Simulation summary

When gaseous PtO(acac)2 (acac: acetylacetonate) is calculated with ωB97M-V//ωB97X-D3(BJ), the ground-state multiplicity is 1. When a Bi dopant on a Si site in TaSi2 [P6222] (rich limits set by the pure elements or spontaneous vacancies, ignoring other compounds) is calculated with RPBE on r2SCAN geometries (remark: not checked against measurements), the defect formation energy of dissolved Bi, Ta-rich chemical potentials, bulk Bi reference is 2.79 eV and the defect formation energy of dissolved Bi, Si-rich chemical potentials, bulk Bi reference is 3.46 eV. When the added Zr atom (originally bonded to 6 F) carrying 4 I (the surface has 4 F fewer) on (100) surface of β-ZrF4 with one ZrF4 unit added (1.54 nm² cell) is calculated with r2SCAN+rVV10, the Bader charge of the Zr atom is 2.29 e, the total ligand charge by Bader partitioning is -1.95 e, the outward relaxation of the Zr atom is 0.67 Å, the smallest bond length linking the zirconium atom to the surface is 2.27 Å and the CN of Zr to the surface (remaining bonds, excluding ligands) is 1. We ran harmonic transition-state theory on r2SCAN+rVV10//rev-vdW-DF2 on N2H4* → NH2NH* + H* on Ru(0001) precovered with 1.3 dmbd nm⁻² (1.59 nm² cell, dmbd: 2,3-dimethylbutadiene) (remark: the same calculation in rev-vdW-DF2 missed its lab check on clean surfaces' barriers; any barrier to entering the layer is left out) and found that its log10(reaction probability per collision from the gas) at 300 °C, site blocking by the layer ignored is 0.0. We ran binary-encounter-Bethe (BEB) theory on Hartree-Fock orbitals with an ωB97M-V threshold on gaseous SiH(NiPr2) (name: (diisopropylamido)hydridosilicon) (remark: this method missed its lab check) and found that its total electron ionization (EI) cross-section maximum is 21.5 Å². We ran HSE06-D3(BJ)//r2SCAN+rVV10 on the reaction O-H* + ZrI4 → O-ZrI3* + HI (first ligand exchange) on hydroxylated α-Al2O3(0001) with 15.3 bridging OH per nm² (1.37 nm² cell) (remark: not checked against measurements) and found that its E_ads before reaction (negative = bound) is -3.46 eV, its reaction energy from separated reactants to separated products is -1.81 eV, its ΔE_rxn (separated reactants → separated products, best site found) is -2.47 eV, its reaction energy ΔE from non-interacting reactants to adsorbed products, desorption not included is -2.39 eV and its energy required to desorb the gaseous product is 0.58 eV. When the band of the N-H stretch of hydrogen-bonded NH bonded to two Si (the higher in wavenumber of 2 such; one mode per cell) at the reacting site after the step N-H* + SiCl4 → N-SiCl3* + HCl on β-Si3N4(0001) surface terminated with 6.0 NH2 and 6.0 NH per nm² (1.5 nm² cell) is calculated with r2SCAN+rVV10 (remark: not checked against measurements; the product may have lower forms), the out-of-plane IR intensity per cell is 16 km/mol. We ran RPBE on Mo on W's site next to interstitial H in 2H-WS2 [P63/mmc] (2H polytype, at the measured lattice, charge 0, Cs symmetry, local vibrational mode: the highest of 4, mainly a stretch of S-H) (remark: rough, as the stretch pulls hard on its neighbours) and found that its harmonic vibrational wavenumber is 1900 cm⁻¹. When an O atom (bonded to 4 Zn; to 1 In and 3 Zn without the defect; 3.14 Å from the defect) at interstitial H (charge -1; as a hydroxyl; nearest metals Ga at 2.5 Å, Zn at 2.7 Å, Ga at 2.8 Å, Zn at 2.9 Å and In at 2.9 Å) in a-InGaZnO (In:Ga:Zn = 1:3:6) is calculated with r²SCAN (remark: not checked against measurements; a learned potential made the glass; metals trap two of the electrons, and in HSE06 such forms are almost never as stable as charge +1; includes a lasting rearrangement of the glass; without the cell's charged background, about 0.2 eV higher per unit of positive charge; with the core hole its sign may differ), the initial-state O 1s core-level binding energy shift relative to the O average in the defect-free film is -0.01 eV and the O 1s binding energy shift in the initial-state approximation, relative to the same atom without the defect is 0.58 eV. When missing O atom with Cl added, near the boundary of amorphous HfO2 on amorphous SiO2 (5.5 Å into the amorphous HfO2 from interface 1) is calculated with HISS (remark: one site in one model; the glass itself may hold the carrier; the same calculation in HSE06 missed its lab check), the (+1/0) charge transition level above the VBM of amorphous HfO2 is 5.55 eV. When a Zr–P defect pair (Zr_Si–P_Si) in alpha-quartz SiO2 [P3221] (charge 0, spin 1/2, about C1 symmetry, nucleus: O with 1 P at 1.58 Å and 1 Zr at 1.99 Å, 1.58 Å from the atom with the most spin) is calculated with HSE06 (remark: this charge is never the stable one), the site-projected net spin of p character (PAW sphere) is 0.012 electrons. We ran r2SCAN+rVV10 on the band of the Hf-N stretch of NH bonded to Al and Hf (one mode per cell) at the reacting site after the step N-H* + N-Hf(NH2)3* → (N)2Hf(NH2)2* + NH3 (earlier: HfCl4 binds at N-H and loses Cl as HCl, then NH3 replaces the grafted group's Cl with NH2, releasing HCl (three times)) on AlN(10-10) surface with each top-layer Al capped by one NH2 and each top-layer N by one H (0.9 nm² cell) (remark: not checked against measurements; the product may have lower forms; less sure, as it couples to atoms that were held) and found that its out-of-plane IR intensity per cell is 2.6 km/mol. We ran B3LYP-D4/C-PCM on H3O⁺-mediated hydrolysis of the Si-H bond of the SiH2(GeH3)-H cluster (model for SiGe) in water (3 further explicit waters, etchant at 1 mol/L, direct path with no adduct) (remark: this method missed its lab check; probably too high, as the hydronium must stay beside the bond) and found that its G(top) − G(bottom) at 25 °C for the two points that set the ωB97M-V barrier is 139.9 kJ mol⁻¹. When the product complex of the gas-phase ligand exchange ZrF4 + GeH4 → ZrHF3 + GeH3F (singlet) is calculated with r2SCAN-D4//ωB97X-D3(BJ) (remark: not checked against measurements), the H_rel (298 K, separated reactants as zero) is 113.7 kJ mol⁻¹. When the surface reaction H2O2_ads → OOH_ads + H_ads on Mo(110) with 10.7 × 10¹⁴ cm⁻² of preadsorbed O (1.12 nm² cell) is calculated with harmonic transition-state theory on RPBE//rev-vdW-DF2 (remark: the layer rearranges into a lower form than its reference; a bond is so stretched that an adsorbate may be little more than its pieces; a pose with a barely broken bond is lower; includes a transfer of charge that depends on the cell, and is probably overstated; an adsorbed state may be short-lived; the layer has a lower arrangement that the search missed; only an estimate, as no saddle converged), the log10 of the backward rate constant in site⁻¹ s⁻¹ at 300 °C and unit coverages is -5.7. When interstitial C near the interface of Al2O3 on 4H-SiC(0001) (5.4 Å into the 4H-SiC from interface 2, the C face, (000-1), of 4H-SiC against Al2O3, bonded to 1 C + 2 Si at charge +2, bonded to 4 Si at charge -2) is calculated with HISS (remark: one site in one model; the defect moves or rebonds away from this site; its depth differs with its charge; the same calculation in HSE06 missed its lab check), the disproportionation energy U_eff for 2 D^q → D^(q+1) + D^(q−1), q = -1 is -0.11 eV.